PBE run on rock-salt CaO in Fm-3m finished: computed minimum vertical band gap = 4.018 eV; vs measured: smallest direct gap 6.88 eV (NaCl type, single crystal, 2 K, direct gap at X point)
PBE0@PBE run on Si clathrate VIII, at 0.5 GPa finished: computed band-gap energy = 2.50 eV; vs measured: Si (diamond structure, Fd-3m) at ambient pressure: band gap 1.12 eV
PBE run on Ag2Cu3NiSn2 in R3m, at 4.5 GPa finished: average volume per atom = 15.5 Å^3/atom
LDA run on GaAlNBi in Pmm2 finished: DOS within ~0.2 eV of E_F = 0.345 states/eV per atom, average v_F = 7.350 10⁵ m/s
optB88-vdW run on Nb2Ti6Si7Ge in Pmmm, at 6 GPa finished: DOS within ~0.4 eV of E_F = 0.592 states/eV per atom
PET-OMAD-S (machine-learned potential) run on RuNiGaAl in P4mm, -1% biaxial strain in the (001) plane finished: average volume per atom = 12.4 Å^3/atom
r²SCAN run on AuFeZr2F11 in C2/m finished: maximum spin magnetic moment on a single atom = 3.730 μB
PBE run on HfZrC2 in R-3m, -1.5% biaxial strain in the (0001) plane finished: DOS within ~0.2 eV of E_F = 0.144 states/eV per atom
PET-OMat-S (machine-learned potential) run on TiCoAl2 in Fm-3m (remark: doubtful: the cell is unstable against strain in DFT) finished: B_0 = 125 GPa
PBE+D3 run on Ba3Mg2CdB3O9F3 in R3 finished: enthalpy of formation = -2.80 eV atom⁻¹
PBE run on Sc2InN3 in P-3m1 finished: a-axis length = 3.246 Å, c-axis lattice parameter = 15.82 Å, theoretical density = 5.677 g/cm^3, average distance from each atom to its closest neighbor = 2.282 Å, shortest N–X distance (X in the first shell) = 2.252 Å, d_max from N to its first coordination shell = 2.332 Å
LDA run on WMo2Al in Ama2, +2.4% uniaxial strain along [001] finished: computed band-gap energy = 0.00 eV